Simulation summary

We ran r²SCAN on scheelite-type SrZnF4 and found that its calculated lowest direct bandgap is 5.888 eV. When ordered Cd0.8Hg0.2Se0.4Te0.6(010) surface (space group R3m, #160) (9.0 Å thick film) is calculated with r2SCAN+D3(BJ), the calculated lowest direct bandgap is 1.541 eV.